Computed values

formula  method  remark  result
amorphous Si59Al41 oxide  r²SCAN  a learned potential made the glass  calculated band gap including tail states 4.70 eV
Hf-Al-Si-O-N glass (cation ratio Hf:Al:Si = 54:28:18, N/(N+O) = 0.14)  r²SCAN+rVV10  a learned potential made the glass  density (d) 6.876 g/cm^3; Young's modulus E 140 GPa; mean cation coordination number 5.31; mean bond distance 1.978 Å; E_form -3.14 eV atom⁻¹